{"compound": "monoclinic Ni5O8", "space_group": "C2/m", "system": "(100) face, 4.5 Å thick film", "method": "GGA-PBEsol", "remark": "not the ground state", "γ_surf [J/m2]": 0.64}
{"compound": "DyAgTe2", "space_group": "P-421m", "system": "(001) surface, 4.7 Å film", "method": "HSE", "remark": "doubtful: it includes the strain energy of another functional's geometry", "γ_surf [J/m2]": 0.22}
{"compound": "β-OsP4", "space_group": "P-1", "system": "(001) face, 11.7 Å thick film", "method": "HISS", "remark": "doubtful: it includes the strain energy of another functional's geometry", "γ_surf [J/m2]": 1.93}
{"compound": "trigonal ordered Hf0.5Ti0.5As0.5P0.5", "space_group": "P-3m1", "system": "(11-20) face, 9.0 Å thick film", "method": "HSE", "remark": "doubtful: it includes the strain energy of another functional's geometry", "γ_surf [J/m2]": 1.79}
{"compound": "trigonal AlInSrGe2", "space_group": "P3m1", "system": "(11-20) face, 4.4 Å thick film", "method": "HSE", "remark": "doubtful: it includes the strain energy of another functional's geometry", "γ_surf [J/m2]": 0.68}
{"compound": "tetragonal SnSrS2F", "space_group": "P4/nmm", "system": "(100) face, 5.8 Å thick film", "method": "SCAN+rVV10", "remark": "doubtful: it includes the strain energy of another functional's geometry", "γ_surf [J/m2]": 0.72}
{"compound": "ZrAg4", "space_group": "Immm", "system": "(001) surface, 14.5 Å film", "method": "r²SCAN+SOC", "remark": "doubtful: it includes the strain energy of another functional's geometry", "γ_surf [J/m2]": 0.96}
{"compound": "tetragonal HgS", "space_group": "P42/mnm", "system": "(101) face, 14.4 Å thick film", "method": "DFT-LDA", "remark": "doubtful: it includes the strain energy of another functional's geometry", "γ_surf [J/m2]": 0.44}